DFT results

TlAsTeO₆ (P312, No. 149); AFQMC on cohesion (with the RPA's size correction); cohesive energy from auxiliary-field quantum Monte Carlo 3.85 eV atom⁻¹; correlation share of E_coh 63 %
AgAlS₂O₈ (C2/m, No. 12); AFQMC on cohesion (with the RPA's size correction); cohesive energy from auxiliary-field quantum Monte Carlo 4.58 eV atom⁻¹; correlation share of E_coh 44 %
AlN (Fm3̄m, No. 225); AFQMC on cohesion (with the RPA's size correction); cohesive energy from auxiliary-field quantum Monte Carlo 5.66 eV atom⁻¹; correlation share of E_coh 38 % [experimental value: AlN (P63mc): cohesive energy = 5.76 eV per atom (heats of formation)]
SnAlSrH (P3m1, No. 156); AFQMC on cohesion (with the RPA's size correction); cohesive energy from auxiliary-field quantum Monte Carlo 3.30 eV atom⁻¹; correlation share of E_coh 38 %
Be₃P₂ (P4₂/nmc, No. 137); AFQMC on cohesion (with the RPA's size correction); cohesive energy from auxiliary-field quantum Monte Carlo 3.87 eV atom⁻¹; correlation share of E_coh 37 %
B1 SrS; AFQMC on cohesion (with the RPA's size correction); cohesive energy from auxiliary-field quantum Monte Carlo 4.84 eV atom⁻¹; correlation share of E_coh 27 % [experimental value: cohesive energy = 4.735 eV per atom (experimental atomization energy per formula unit)]
CsCl-type CsBr; AFQMC on cohesion (with the RPA's size correction); cohesive energy from auxiliary-field quantum Monte Carlo 3.14 eV atom⁻¹; correlation share of E_coh 28 % [experimental value: cohesive energy = 3.077 eV per atom]
NaCuF4 (C2/m); AFQMC on cohesion (with the RPA's size correction); cohesive energy from auxiliary-field quantum Monte Carlo 3.27 eV atom⁻¹; correlation share of E_coh 36 %
tetragonal LiBO₂; AFQMC on cohesion (with the RPA's size correction); cohesive energy from auxiliary-field quantum Monte Carlo 5.92 eV atom⁻¹; correlation share of E_coh 28 %
ZnAs₂ (I4₁22, No. 98); AFQMC on cohesion (with the RPA's size correction); cohesive energy from auxiliary-field quantum Monte Carlo 2.51 eV atom⁻¹; correlation share of E_coh 69 %
AgNaF₄ (C2/m, No. 12); AFQMC on cohesion (with the RPA's size correction); cohesive energy from auxiliary-field quantum Monte Carlo 2.94 eV atom⁻¹; correlation share of E_coh 48 %
Mg2C (Fm-3m); AFQMC on cohesion (with the RPA's size correction); cohesive energy from auxiliary-field quantum Monte Carlo 3.40 eV atom⁻¹; correlation share of E_coh 40 %